Calculated properties

Crystal	Space group	Case	Functional	Remark	Result
Sn2PtS5Se	-	neutral Sn vacancy (next to 6 S) in a sheet, 27-atom cell	optB88-vdW	doubtful	IP 5.5 eV
Co3FeMnNi2Pt	P2/m, monoclinic	-	PBEsol	doubtful: it relaxed to a cell whose proportions differ from the given one's by over 8%	near-Fermi-level density of states (DOS, window half-width ≈ 0.4 eV) 1.204 states/eV per atom; spin polarization near the Fermi level -9.01 %; shear modulus (VRH average) 99.90 GPa; Hill-averaged Young's modulus 255.9 GPa; highest Γ-point phonon frequency of the simulation cell 286.1 1/cm; max. atomic spin moment m_s 2.931 μB
ZrTaSeTe3	P3m1	-	LDA	-	near-Fermi-level density of states (DOS, window half-width ≈ 0.4 eV) 0.455 states/eV per atom
BaCaMnTe3	Cmcm	As substituting for Te (6-fold site), 1 in 18	r2SCAN	not the ground state	total spin moment per cell 29 μB; max. atomic spin moment m_s 4.439 μB
Cu22Mg9Zn2Zr3	P31m, trigonal	distant dopant pair	HISS	doubtful: it includes the strain energy of another functional's geometry	defect–defect interaction energy (negative if attractive) -0.025 eV
Hf5Se6Te4	-	Sb substituting for Te (site 3 of 4) in a sheet, 1 in 8	HSE06	-	calculated energy gap between occupied and unoccupied states 0.000 eV
As2In6NP3	Cm, monoclinic	-	PBEsol	-	volume 24 Å³ per atom
1T-VS2	P-3m1	F substituting for S, 12.5% F	LDA	-	near-Fermi-level density of states (DOS, window half-width ≈ 0.4 eV) 0.598 states/eV per atom; spin polarization near the Fermi level -1.45 %; total spin moment per cell 3.063 μB; max. atomic spin moment m_s 1.139 μB
ordered Zr0.5Ti0.5Au3	C2/m, monoclinic	-	r2SCAN	-	lattice parameter a 8.708 Å; cell parameter along the b axis 4.331 Å; lattice constant c 8.621 Å
Pb3S2Sn2Te3	Cm, monoclinic	(010) surface, film thickness 8.7 Å	TASK	-	electron affinity χ 3.0 eV
PtNi3GeSi3	R3	As substituting for Ge, 1 in 4	SG4	doubtful: the average over energy may be far from the value at the Fermi level itself, and can even change the other way	near-Fermi-level density of states (DOS, window half-width ≈ 0.4 eV) 0.408 states/eV per atom
Mo3Ir	Pm-3n	Li substituting for Ir, 1 in 8	PBEsol	-	near-Fermi-level density of states (DOS, window half-width ≈ 0.4 eV) 0.988 states/eV per atom
ordered Sr0.75Ca0.25F2	I4/mmm, tetragonal	point defect Na(Ca), 1 in every 4 substituted	HSE06	-	substitution energy E_sub 8.3 eV
AuPd8	I4/mmm, tetragonal	(100) surface, film thickness 8.3 Å	HSEsol	-	calculated band gap 0.0 eV
K2InGaTe4	I-4	-	LDA	doubtful: it relaxed to a cell whose proportions differ from the given one's by over 8%	highest Γ-point phonon frequency of the simulation cell 220.0 1/cm
Mo3VSe4Te4	P3m1	-	LDA	doubtful: the moment doesn't fit the electron count, so bands are partly filled on this k-mesh	max. atomic spin moment m_s 0.739 μB